When R-3m CuCrO2(1-102) on I-4 ZnGa2Te4(100) is calculated with r2SCAN+rVV10 with HSE06 band edges, the valence-band offset (CuCrO2 minus ZnGa2Te4) is 0.11 eV and the conduction-band offset (CuCrO2 minus ZnGa2Te4) is 1.83 eV.

When the tetragonal AlGaAs2(100) [zincblende (110)]/cubic InP(110) heterointerface is calculated with HSE06 (remark: not checked against measurements), the valence-band offset (AlGaAs2 minus InP) is 0.12 eV and the conduction-band offset (AlGaAs2 minus InP) is 0.49 eV.

When the hexagonal WSe2(0001)/cubic GaSb(111)A heterointerface is calculated with r2SCAN+rVV10 with HSE06 band edges, the valence-band offset (WSe2 minus GaSb) is -1.01 eV and the conduction-band offset (WSe2 minus GaSb) is -0.21 eV.

We ran r2SCAN+rVV10 with HSE06 band edges on the orthorhombic BaCu4S3(010)/cubic GaSb(110) heterointerface and found that its valence-band offset (BaCu4S3 minus GaSb) is -0.14 eV and its conduction-band offset (BaCu4S3 minus GaSb) is 0.11 eV.

We ran r2SCAN+rVV10 with HSE06 band edges on the tetragonal CaO2(001)/rhombohedral BaSnF6(10-10) heterointerface and found that its valence-band offset (CaO2 minus BaSnF6) is 4.33 eV and its conduction-band offset (CaO2 minus BaSnF6) is 1.69 eV.

We ran r2SCAN+rVV10 with HSE06 band edges on the cubic ZnS(110)/monoclinic InTaO4(110) heterointerface and found that its valence-band offset (ZnS minus InTaO4) is 1.92 eV and its conduction-band offset (ZnS minus InTaO4) is -0.04 eV.

We ran r2SCAN+rVV10 with HSE06 band edges on the HfO2(010) [Pbca]/rhombohedral NaN3(01-12) heterointerface and found that its valence-band offset (HfO2 minus NaN3) is -0.79 eV and its conduction-band offset (HfO2 minus NaN3) is -0.01 eV.

When the tetragonal AlGaAs2(100) [zincblende (110)]/cubic SiGe(110) heterointerface is calculated with HSE06 (remark: not checked against measurements), the valence-band offset (AlGaAs2 minus SiGe) is -0.64 eV and the conduction-band offset (AlGaAs2 minus SiGe) is 0.10 eV.

When the tetragonal Sr3SiO5(101)/tetragonal SnO2(110) heterointerface is calculated with r2SCAN+rVV10 with HSE06 band edges, the valence-band offset (Sr3SiO5 minus SnO2) is 1.36 eV and the conduction-band offset (Sr3SiO5 minus SnO2) is 4.12 eV.

We ran r2SCAN+rVV10 with HSE06 band edges on the tetragonal La2O2Te(101)/orthorhombic MoO3(100) heterointerface and found that its valence-band offset (La2O2Te minus MoO3) is 2.41 eV and its conduction-band offset (La2O2Te minus MoO3) is 1.82 eV.

When I-42d AgGaTe2(110) on F-43m InAs(110) is calculated with r2SCAN+rVV10 with HSE06 band edges (remark: not checked against measurements), the valence-band offset (AgGaTe2 minus InAs) is 0.05 eV and the conduction-band offset (AgGaTe2 minus InAs) is 0.82 eV.

We ran r2SCAN+rVV10 with HSE06 band edges on I41/a CaZnF4(001) on Pna21 CdP2(100) and found that its valence-band offset (CaZnF4 minus CdP2) is -5.79 eV and its conduction-band offset (CaZnF4 minus CdP2) is -0.08 eV.